crystal & case & functional & remark & result \\
\hline
the reaction CH3OH* → CH3* + OH* on Ru(10-15) precovered with 1.8 (EtCp) per nm² & 1.69 nm² cell & rev-vdW-DF2 & this method missed its lab check on clean surfaces' barriers; only an estimate, as no saddle converged & activation barrier from the adsorbed reactant 0.52 eV; reverse activation barrier from the separately adsorbed products 1.86 eV \\
surface step Ir(acac)3* → Ir(acac)2* + acac* on a slab of Ir(111) carrying 3.1 preadsorbed C2H5 per nm² & 1.61 nm² cell, acac: acetylacetonate & RPBE//rev-vdW-DF2 & DFT didn't follow the whole path; the reactant is unbound in this method, so this means little & activation barrier from the adsorbed reactant 2.07 eV \\